| Formula | Symmetry | Case | Method | Remark | Result |
|---|---|---|---|---|---|
| Ir | Fm-3m | cleavage through a sheet of Mo on Ir sites in the (111) plane, 3.91 Mo per nm² or 1 per 4 primitive cells of the plane, neutral cell, cut between atomic planes 2.22 Å apart | r²SCAN | - | cohesive stress at a rigid separation of 0.25 Å 37.6 GPa; cohesive stress at a rigid separation of 0.45 Å 43.8 GPa; cohesive stress at a rigid separation of 0.65 Å 40.6 GPa; cohesive stress at a rigid separation of 0.9 Å 32.3 GPa; cohesive stress at a rigid separation of 1.4 Å 16.5 GPa; cohesive stress at a rigid separation of 2.2 Å 4.61 GPa |
| cubic Cu | #225 | (100) cleavage through a layer of substitutional Li on Cu sites, 3.92 Li per nm² or 1 per 4 primitive cells of the plane, neutral cell, cut between atomic planes 1.79 Å apart | r²SCAN | - | cohesive stress at a rigid separation of 2.2 Å 4.55 GPa |
| Au | Fm-3m | cleavage on the (110) plane, cut between atomic planes 1.46 Å apart | r²SCAN | - | cohesive stress at a rigid separation of 0.15 Å 7.61 GPa; cohesive stress at a rigid separation of 0.3 Å 11.5 GPa; cohesive stress at a rigid separation of 0.45 Å 13.2 GPa; cohesive stress at a rigid separation of 0.6 Å 13.8 GPa; cohesive stress at a rigid separation of 0.8 Å 13.3 GPa; cohesive stress at a rigid separation of 1.05 Å 11.7 GPa |
| cubic N1 V1 | #225 | mode I cleavage on (110), cut between atomic planes 1.45 Å apart, with V and N outermost on both sides | r²SCAN | in r2SCAN the structure is unstable, or nearly so, even before it's strained; r2SCAN probably overstates the clean faces' magnetism | cohesive stress at a rigid separation of 0.15 Å 24.6 GPa; cohesive stress at a rigid separation of 0.3 Å 37.3 GPa; cohesive stress at a rigid separation of 0.45 Å 41.7 GPa; cohesive stress at a rigid separation of 0.49 Å 41.9 GPa; cohesive stress at a rigid separation of 0.6 Å 41.0 GPa; cohesive stress at a rigid separation of 0.8 Å 36.2 GPa |
| hexagonal Mg | #194 | mode I cleavage on (01-12), cut between atomic planes 0.63 Å apart | r²SCAN | - | cohesive stress at a rigid separation of 0.15 Å 3.48 GPa; cohesive stress at a rigid separation of 0.3 Å 5.87 GPa; cohesive stress at a rigid separation of 0.45 Å 7.39 GPa; cohesive stress at a rigid separation of 0.6 Å 8.21 GPa; cohesive stress at a rigid separation of 0.8 Å 8.51 GPa; cohesive stress at a rigid separation of 1.05 Å 7.98 GPa |
| MoSi2 | I4/mmm | cleavage through a sheet of Pd on Mo sites in the (001) plane, C11b structure, 2.44 Pd per nm² or 1 per 4 primitive cells of the plane, neutral cell, cut between atomic planes 1.33 Å apart, with Si outermost on both sides | r²SCAN | - | cohesive stress at a rigid separation of 0.25 Å 25.2 GPa; cohesive stress at a rigid separation of 0.45 Å 31.3 GPa; cohesive stress at a rigid separation of 0.53 Å 31.7 GPa; cohesive stress at a rigid separation of 0.65 Å 31.0 GPa; cohesive stress at a rigid separation of 0.9 Å 26.4 GPa; cohesive stress at a rigid separation of 1.4 Å 14.0 GPa |
| rhombohedral Bi | #166 | mode I cleavage on (10-11), A7 structure, cut between atomic planes 2.01 Å apart | r²SCAN | - | cohesive stress at a rigid separation of 0.15 Å 2.69 GPa; cohesive stress at a rigid separation of 0.3 Å 4.64 GPa; cohesive stress at a rigid separation of 0.45 Å 5.89 GPa; cohesive stress at a rigid separation of 0.6 Å 6.58 GPa; cohesive stress at a rigid separation of 0.8 Å 6.81 GPa; cohesive stress at a rigid separation of 1.05 Å 6.36 GPa |
| Sc | P63/mmc | cleavage on the (0001) plane, cut between atomic planes 2.59 Å apart | r²SCAN | a lower, probably false magnetic state was set aside | cohesive stress at a rigid separation of 1.05 Å 11.4 GPa; cohesive stress at a rigid separation of 1.4 Å 10.4 GPa; cohesive stress at a rigid separation of 1.9 Å 8.22 GPa; cohesive stress at a rigid separation of 2.6 Å 5.33 GPa; cohesive stress at a rigid separation of 3.6 Å 2.24 GPa |
| cubic Al | #225 | decohesion at a (111) layer of interstitial boron atoms, 3.63 B per nm² or 1 per 4 primitive cells of the plane, neutral cell, cut between atomic planes 2.30 Å apart | r²SCAN | - | cohesive stress at a rigid separation of 0.25 Å 10.8 GPa; cohesive stress at a rigid separation of 0.45 Å 14.4 GPa; cohesive stress at a rigid separation of 0.61 Å 15.1 GPa; cohesive stress at a rigid separation of 0.65 Å 15.1 GPa; cohesive stress at a rigid separation of 0.9 Å 13.8 GPa; cohesive stress at a rigid separation of 1.4 Å 8.90 GPa |
| orthorhombic Ir1 Si1 | #62 | mode I cleavage on (101), MnP-type structure, axes b < a < c, cut between atomic planes 0.98 Å apart, with Si outermost on both sides | r²SCAN | - | cohesive stress at a rigid separation of 1.05 Å 25.5 GPa; cohesive stress at a rigid separation of 1.4 Å 14.8 GPa; cohesive stress at a rigid separation of 1.9 Å 6.62 GPa; cohesive stress at a rigid separation of 2.6 Å 2.29 GPa; cohesive stress at a rigid separation of 3.6 Å 0.55 GPa |
| tetragonal Ir1 O2 | #136 | mode I cleavage on (110), rutile-type structure, cut between atomic planes 0.74 Å apart, with O outermost on both sides | r²SCAN | may be of another magnetic state | cohesive stress at a rigid separation of 1.05 Å 16.3 GPa; cohesive stress at a rigid separation of 1.4 Å 9.09 GPa; cohesive stress at a rigid separation of 1.9 Å 3.84 GPa; cohesive stress at a rigid separation of 2.6 Å 1.18 GPa; cohesive stress at a rigid separation of 3.6 Å 0.30 GPa |
| TiB2 | P6/mmm | cleavage on the (11-20) plane, AlB2-type structure, cut between atomic planes 1.51 Å apart, with Ti and B outermost on both sides | r²SCAN | - | cohesive stress at a rigid separation of 1.05 Å 49.4 GPa; cohesive stress at a rigid separation of 1.4 Å 22.2 GPa; cohesive stress at a rigid separation of 1.9 Å 10.5 GPa; cohesive stress at a rigid separation of 2.6 Å 4.32 GPa; cohesive stress at a rigid separation of 3.6 Å 1.03 GPa |
| cubic N1 Ti1 | #225 | (100) cleavage through a layer of substitutional B on N sites, 2.79 B per nm² or 1 per 4 primitive cells of the plane, neutral cell, cut between atomic planes 2.12 Å apart, with Ti and N outermost on both sides | r²SCAN | - | cohesive stress at a rigid separation of 0.25 Å 28.8 GPa; cohesive stress at a rigid separation of 0.39 Å 31.4 GPa; cohesive stress at a rigid separation of 0.45 Å 31.2 GPa; cohesive stress at a rigid separation of 0.65 Å 27.4 GPa; cohesive stress at a rigid separation of 0.9 Å 20.1 GPa; cohesive stress at a rigid separation of 1.4 Å 9.13 GPa |